DFT results

ωB97M-V/SMD//B3LYP-D4 predicts that the first transition state in the aqueous cleavage of the Si-C bond of Si(OH)3-CH2OH (a cluster model of a low-k film, as made or after a plasma) by HF2⁻ (3 further explicit waters, etchant at 1 mol/L, associative path; at this point: Si-F forms) has a Si-C Wiberg bond order (bond to the leaving group) of 0.77, an intrinsic atomic orbital charge on the central Si of 1.79 e, an intrinsic atomic orbital charge on the leaving C of -0.46 e and a Si-F Wiberg bond order (forming bond) of 0.19. ωB97M-V/SMD//B3LYP-D4 predicts that the first intermediate in the aqueous cleavage of the Si-C bond of SiF3-CH3 (a cluster model of a low-k organosilicate) by acid hydrolysis with H3O⁺ (3 further explicit waters, etchant at 1 mol/L, associative path; at this point: adduct) has a Si-C Wiberg bond order (bond to the leaving group) of 0.79, an intrinsic atomic orbital charge on the central Si of 1.93 e, an intrinsic atomic orbital charge on the leaving C of -0.94 e and a Si-O Wiberg bond order (new bond) of 0.64. ωB97M-V/SMD//B3LYP-D4 predicts that the intermediate in the aqueous cleavage of the Si-C bond of Si(CH2SiH3)2F-CH2SiH3 (a cluster model of SiC or SiCO) by acid hydrolysis with H3O⁺ (3 further explicit waters, etchant at 1 mol/L, direct path with no adduct; at this point: with the bond whole) has a Si-C Wiberg bond order (bond to the leaving group) of 0.47, an intrinsic atomic orbital charge on the central Si of 1.74 e and an intrinsic atomic orbital charge on the leaving C of -1.01 e. ωB97M-V/SMD//B3LYP-D4 gives the first transition state in the aqueous cleavage of the Si-C bond of Si(OH)F2-CH3 (a cluster model of a low-k organosilicate) by water (3 further explicit waters, in pure water, associative path; at this point: Si-O forms) a Si-C Wiberg bond order (bond to the leaving group) of 0.84, an intrinsic atomic orbital charge on the central Si of 1.94 e, an intrinsic atomic orbital charge on the leaving C of -0.94 e and a Si-O Wiberg bond order (forming bond) of 0.10. ωB97M-V/SMD//B3LYP-D4 gives the intermediate in the aqueous oxidation of the Si-C bond of SiF3-CH3 (a cluster model of a low-k organosilicate) by HO2⁻ (3 further explicit waters, etchant at 1 mol/L, multistep oxidation; at this point: adduct) a Si-C Wiberg bond order (bond to the leaving group) of 0.77, an intrinsic atomic orbital charge on the central Si of 1.90 e, an intrinsic atomic orbital charge on the leaving C of -0.94 e and a Si-O Wiberg bond order (new bond) of 0.62. ωB97M-V/SMD//B3LYP-D4 predicts that the first transition state in the aqueous cleavage of the Si-C bond of Si(OH)2F-CH3 (a cluster model of a low-k organosilicate) by acid hydrolysis with H3O⁺ (3 further explicit waters, etchant at 1 mol/L, associative path; at this point: Si-O forms) has a Si-C Wiberg bond order (bond to the leaving group) of 0.81, an intrinsic atomic orbital charge on the central Si of 1.86 e, an intrinsic atomic orbital charge on the leaving C of -0.93 e and a Si-O Wiberg bond order (forming bond) of 0.22. ωB97M-V/SMD//B3LYP-D4 predicts that the first intermediate in the aqueous cleavage of the Si-C bond of Si(OH)3-CH2SiH3 (a cluster model of SiC or SiCO) by HF (3 further explicit waters, etchant at 1 mol/L, dissociative path; at this point: with the bond whole) has a Si-C Wiberg bond order (bond to the leaving group) of 0.34, an intrinsic atomic orbital charge on the central Si of 1.94 e and an intrinsic atomic orbital charge on the leaving C of -1.01 e. ωB97M-V/SMD//B3LYP-D4 gives the transition state in the aqueous cleavage of the Si-C bond of Si(OH)2F-CH3 (a cluster model of a low-k organosilicate) by HF2⁻ (3 further explicit waters, etchant at 1 mol/L, direct path with no adduct; at this point: Si-F forms, Si-C breaks and H transfer) a Si-C Wiberg bond order (bond to the leaving group) of 0.42, an intrinsic atomic orbital charge on the central Si of 1.93 e, an intrinsic atomic orbital charge on the leaving C of -0.88 e and a Si-F Wiberg bond order (forming bond) of 0.50. ωB97M-V/SMD//B3LYP-D4 predicts that the second transition state in the aqueous cleavage of the Si-C bond of Si(OH)3-C(SiH3)3 (a cluster model of SiC or SiCO) by OH⁻ (3 further explicit waters, etchant at 1 mol/L, associative path; at this point: Si-C breaks and H transfer) has a Si-C Wiberg bond order (bond to the leaving group) of 0.29, an intrinsic atomic orbital charge on the central Si of 1.84 e and an intrinsic atomic orbital charge on the leaving C of -1.49 e. ωB97M-V/SMD//B3LYP-D4 predicts that the second transition state in the aqueous cleavage of the Si-C bond of Si(OH)3-CH2Cl (a cluster model of a low-k film, as made or after a plasma) by HF (3 further explicit waters, etchant at 1 mol/L, associative path; at this point: Si-C breaks and 2 H transfers) has a Si-C Wiberg bond order (bond to the leaving group) of 0.15, an intrinsic atomic orbital charge on the central Si of 1.96 e and an intrinsic atomic orbital charge on the leaving C of -0.78 e. ωB97M-V/SMD//B3LYP-D4 predicts that the first transition state in the aqueous cleavage of the Si-C bond of Si(OH)3-CH2SiH3 (a cluster model of SiC or SiCO) by HF (3 further explicit waters, etchant at 1 mol/L, dissociative path; at this point: H transfer) has a Si-C Wiberg bond order (bond to the leaving group) of 0.52, an intrinsic atomic orbital charge on the central Si of 1.91 e and an intrinsic atomic orbital charge on the leaving C of -1.13 e. ωB97M-V/SMD//B3LYP-D4 gives the first transition state in the aqueous cleavage of the Si-C bond of Si(OH)3-CH2SiH3 (a cluster model of SiC or SiCO) by OH⁻ (1 further explicit water, etchant at 1 mol/L, associative path; at this point: Si-O forms and H transfer) a Si-C Wiberg bond order (bond to the leaving group) of 0.74, an intrinsic atomic orbital charge on the central Si of 1.79 e, an intrinsic atomic orbital charge on the leaving C of -1.12 e and a Si-O Wiberg bond order (forming bond) of 0.22. ωB97M-V/SMD//B3LYP-D4 predicts that the transition state in the aqueous cleavage of the Si-C bond of Si(OSiH3)3-CH3 (a cluster model of a low-k organosilicate) by F⁻ with NH4⁺ (3 further explicit waters, etchant at 1 mol/L, its parts already together, direct path with no adduct; at this point: Si-F forms, Si-C breaks and H transfer) has a Si-C Wiberg bond order (bond to the leaving group) of 0.32, an intrinsic atomic orbital charge on the central Si of 1.88 e, an intrinsic atomic orbital charge on the leaving C of -0.89 e and a Si-F Wiberg bond order (forming bond) of 0.45. ωB97M-V/SMD//B3LYP-D4 gives the intermediate in the aqueous cleavage of the Si-C bond of SiF3-CH3 (a cluster model of a low-k organosilicate) by HF (3 further explicit waters, etchant at 1 mol/L, associative path; at this point: adduct) a Si-C Wiberg bond order (bond to the leaving group) of 0.80, an intrinsic atomic orbital charge on the central Si of 1.95 e and an intrinsic atomic orbital charge on the leaving C of -0.94 e. ωB97M-V/SMD//B3LYP-D4 gives the first transition state in the aqueous cleavage of the Si-C bond of SiF3-CH3 (a cluster model of a low-k organosilicate) by water (helped by NH3) (3 further explicit waters, etchant at 1 mol/L, associative path; at this point: Si-O forms and H transfer) a Si-C Wiberg bond order (bond to the leaving group) of 0.85, an intrinsic atomic orbital charge on the central Si of 2.01 e, an intrinsic atomic orbital charge on the leaving C of -0.96 e and a Si-O Wiberg bond order (forming bond) of 0.06. ωB97M-V/SMD//B3LYP-D4 gives the transition state in the aqueous cleavage of the Si-C bond of Si(OH)3-CH2CH2SiH3 (a cluster model of SiC or SiCO) by HF2⁻ (3 further explicit waters, etchant at 1 mol/L, direct path with no adduct; at this point: Si-F forms, Si-C breaks and H transfer) a Si-C Wiberg bond order (bond to the leaving group) of 0.41, an intrinsic atomic orbital charge on the central Si of 1.86 e, an intrinsic atomic orbital charge on the leaving C of -0.70 e and a Si-F Wiberg bond order (forming bond) of 0.49.